Simulation summary

1. a-In–Ga–Zn–O with cation ratio In:Ga:Zn = 1:3:2, O atom (bonded to 2 Ga and 1 Zn; 2.87 Å from the defect) at an O vacancy holding two H (charge 0; as two H on metals; the missing O was bonded to 1 Ga and 3 Zn; nearest metals Zn at 1.7 Å, Zn at 2.0 Å, Ga at 2.3 Å, Zn at 2.9 Å and Ga at 3.2 Å): LAK on r2SCAN geometries (remark: such values missed their lab check; a learned potential made the glass) nuclear quadrupole coupling constant C_Q of ¹⁷O 3.76 MHz
2. amorphous In-Ga oxide (In:Ga = 1:5), O atom (bonded to 2 In and 1 Ga; 3.76 Å from the defect) at interstitial H (charge +1; as a hydroxyl; nearest metals Ga at 2.4 Å, Ga at 2.5 Å, Ga at 2.6 Å, In at 2.8 Å and Ga at 2.8 Å): DFT (r2SCAN) (remark: such values missed their lab check; a learned potential made the glass) nuclear quadrupole coupling constant C_Q of ¹⁷O 5.67 MHz, η_Q 0.39
3. amorphous In-Ga oxide (In:Ga = 2:1), O atom (bonded to 3 In; 3.44 Å from the defect) at interstitial H (charge -1; as H on metal; nearest metals In at 1.8 Å, In at 2.3 Å, Ga at 2.5 Å, In at 3.2 Å and Ga at 3.5 Å): HSE06 on r2SCAN geometries (remark: such values missed their lab check; a learned potential made the glass; usually not the lowest form at this charge) nuclear quadrupole coupling constant C_Q of ¹⁷O 2.45 MHz
4. amorphous InGaZnO4 (cooled at 3 K/ps), O atom (bonded to 3 In and 1 Zn; 2.98 Å from the defect) at an O vacancy with one H 2.9 Å away (charge -1; as H on metal; the missing O was bonded to 3 In; the metals nearest to the vacant site are In at 1.9 Å, In at 1.9 Å, In at 2.0 Å, Zn at 2.9 Å and Ga at 3.5 Å): DFT (r2SCAN) (remark: such values missed their lab check; a learned potential made the glass; metals trap two of the electrons, and in HSE06 such forms are almost never as stable as charge +1; includes a lasting rearrangement of the glass) nuclear quadrupole coupling constant C_Q of ¹⁷O -3.43 MHz, η_Q 0.52
5. amorphous In-Ga oxide (In:Ga = 3:1), O atom (bonded to 2 In and 1 Ga; 2.84 Å from the defect) at an O vacancy holding one H (charge +1; as H on metal; the missing O was bonded to 2 In and 2 Ga; nearest metals Ga at 1.9 Å, In at 2.3 Å, Ga at 2.4 Å, In at 2.5 Å and Ga at 3.4 Å): HSE06 on r2SCAN geometries (remark: such values missed their lab check; a learned potential made the glass; the structure isn't a minimum in HSE06; includes a lasting rearrangement of the glass) nuclear quadrupole coupling constant C_Q of ¹⁷O 5.51 MHz
6. amorphous GaZnO_x (Ga/Zn = 1/1), O atom (bonded to 2 Ga and 1 Zn; 3.77 Å from the defect) at an O vacancy holding two H (charge +2; as one H on metal and a hydroxyl; the missing O was bonded to 2 Ga and 1 Zn; nearest metals Ga at 1.5 Å, Zn at 2.4 Å, Ga at 2.5 Å, Zn at 3.1 Å and Zn at 3.3 Å): HSE06 on r2SCAN geometries (remark: such values missed their lab check; a learned potential made the glass) nuclear quadrupole coupling constant C_Q of ¹⁷O 5.06 MHz
7. amorphous In-Zn oxide (In:Zn = 1:3), O atom (bonded to 1 In and 3 Zn at 1.94 to 2.16 Å), defect-free, quenched sample 6: r2SCAN with semicore states (remark: such values missed their lab check; a learned potential made the glass) nuclear quadrupole coupling constant C_Q of ¹⁷O -1.52 MHz
8. a-In–Ga–Zn–O with cation ratio In:Ga:Zn = 4:1:1, O atom (bonded to 2 In, 1 Ga and 1 Zn; 3.18 Å from the defect) at interstitial H (charge -1; as a hydroxyl; nearest metals In at 2.6 Å, In at 2.6 Å, In at 2.7 Å, Ga at 3.1 Å and In at 3.1 Å): DFT (r2SCAN) (remark: such values missed their lab check; a learned potential made the glass; metals trap two of the electrons, and in HSE06 such forms are almost never as stable as charge +1; includes a lasting rearrangement of the glass; the sign means little, as η is near 1) nuclear quadrupole coupling constant C_Q of ¹⁷O -2.19 MHz, η_Q 0.94